DFT-r2SCAN gives GaAlAs₂ [P3m1, #156] (+1.2% equibiaxial strain in (0001)) a V/N of 23.3 Å³ per atom.
DFT-PBEsol gives NbMoN₂ [P3m1, #156] a V/N of 12.3 Å³ per atom.